First-principles data

Sn₃Co₂RuSc₃ (101̄0) (space group P6̄2m), 6.4 Å film
functional: GGA-PBEsol
surface energy per unit area: 1.72 J/m2

lanthanum sulfide (La₂S₃) (space group C2/m), (010) face, 18.9 Å film
functional: r²SCAN
surface energy per unit area: 0.44 J/m2

Au₂RhY (100) (space group I4/mmm), 8.0 Å film
functional: GGA-PBEsol
surface energy per unit area: 1.75 J/m2

yttrium(III) selenide (Y₂Se₃) (space group C2/c), (010) face, 6.0 Å film
functional: r²SCAN
surface energy per unit area: 0.52 J/m2

Pd₆Ca₂Si (0001) (space group R3̄m), 15.1 Å film
functional: PET-OMat-S (machine-learned potential)
remark: doubtful
surface energy per unit area: 1.02 J/m2

Zn₈Hf (110) (space group I4/mmm), 11.7 Å film
functional: optB86b-vdW
remark: doubtful: it includes the strain energy of another functional's geometry
surface energy per unit area: 1.14 J/m2

MoCa₂O₅ (100) (space group C2), 4.3 Å film
functional: LDA
remark: doubtful: it includes the strain energy of another functional's geometry
surface energy per unit area: 1.44 J/m2

Co2Ni2Cu (space group P-3m1), (10-10) surface, 4.3 Å film
functional: optPBE-vdW
remark: doubtful: it includes the strain energy of another functional's geometry
surface energy per unit area: 2.45 J/m2

Rb₂PoBr₆ (111) (space group Fm3̄m), 12.5 Å film
functional: GGA-PBEsol
surface energy per unit area: 0.05 J/m2

NiMnYGe₂ (100) (space group I4̄m2), 6.0 Å film
functional: r²SCAN
surface energy per unit area: 1.63 J/m2

corundum-type vanadium sesquioxide (112̄0) (space group R3̄c), 4.8 Å film
functional: PET-OMat-S (machine-learned potential)
surface energy per unit area: 1.38 J/m2

GaInNi₄Zr₂ (112̄0) (space group P3̄m1), 10.4 Å film
functional: GGA-PBEsol
surface energy per unit area: 1.94 J/m2

RhAu4 (space group I4/m), (101) surface, 10.2 Å film
functional: r²SCAN
surface energy per unit area: 1.37 J/m2

CdMgTe₂ (010) (space group Cm), 6.9 Å film
functional: HSE
surface energy per unit area: 0.31 J/m2

GaPt₂Zr₂ (100) (space group C2/c), 17.7 Å film
functional: HSEsol
remark: doubtful: it includes the strain energy of another functional's geometry
surface energy per unit area: 2.19 J/m2

Pt₆FeV₂ (101̄0) (space group P6̄2m), 12.7 Å film
functional: GGA-PBEsol
remark: not the ground state; doubtful
surface energy per unit area: 2.43 J/m2

Mg3BN3 (space group P63/m), (0001) surface, 11.2 Å film
functional: HSE
surface energy per unit area: 0.71 J/m2

D022 TaNi3 (space group I4/mmm), (100) surface, 3.6 Å film
functional: GGA-PBEsol
surface energy per unit area: 3.02 J/m2

MoNiB2 (space group Pnma), (001) surface, 13.4 Å film
functional: r²SCAN
surface energy per unit area: 2.23 J/m2

AlAg₆ (112̄0) (space group R3̄), 3.8 Å film
functional: MACE-MPA-0 (machine-learned potential)
surface energy per unit area: 0.85 J/m2

Mg4Au2In (space group R-3m), (10-11) surface, 7.9 Å film
functional: HSE
remark: doubtful: it includes the strain energy of another functional's geometry
surface energy per unit area: 0.79 J/m2

YO (space group R-3m), (10-10) surface, 10.3 Å film
functional: GGA-PBEsol
surface energy per unit area: 1.07 J/m2

WFr₂OCl₅ (100) (space group I4mm), 10.7 Å film
functional: r²SCAN
surface energy per unit area: 0.11 J/m2

PdRb₂O₂ (010) (space group Cmc2₁), 16.8 Å film
functional: HSE
surface energy per unit area: 0.57 J/m2

AlAgLa₄ (110) (space group P4/mmm), 8.2 Å film
functional: GGA-PBEsol
surface energy per unit area: 0.87 J/m2

K2Mg2Si2O7 (space group P-31m), (10-10) surface, 4.4 Å film
functional: SOGGA
remark: doubtful: it includes the strain energy of another functional's geometry
surface energy per unit area: 0.89 J/m2

In₅ZnPd₆ (010) (space group C2/m), 20.5 Å film
functional: LDA
remark: doubtful: it includes the strain energy of another functional's geometry
surface energy per unit area: 1.14 J/m2

InCuY₄ (100) (space group P2₁/m), 10.4 Å film
functional: GGA-PBEsol
surface energy per unit area: 1.08 J/m2

CaSr₈ (001) (space group I4/mmm), 8.8 Å film
functional: HISS
remark: doubtful: it includes the strain energy of another functional's geometry
surface energy per unit area: 0.35 J/m2

AlCuCoIr (110) (space group F4̄3m), 4.1 Å film
functional: HSE
remark: doubtful: it includes the strain energy of another functional's geometry
surface energy per unit area: 1.70 J/m2

PdPt₂ (110) (space group I4/mmm), 7.8 Å film
functional: SevenNet-0 (machine-learned potential)
surface energy per unit area: 1.61 J/m2

Ba₂GeO₂Te₂ (010) (space group P2₁/m), 12.8 Å film
functional: HSE12s
remark: doubtful: it includes the strain energy of another functional's geometry
surface energy per unit area: 0.13 J/m2